Simulation summary

Calculations on Al3In2GaN2As4 [Cm] with r2SCAN yield a DOS near E_F (about ±0.4 eV) of 0.146 states/eV per atom.